LDA run on tetragonal AgGaO2 in I-42d, No. 122 (remark: doubtful: it includes the strain energy of another functional's geometry) finished: formation energy per atom = -1.33 eV per atom